Calculated properties

## periclase (MgO), Ti–H complex (Ti$_\text{Mg}$–H$_\text{i}$), q = 0, C3v
PBEsol at r2SCAN's lattice results
H-Ti bond distance at the defect site: 1.619 Å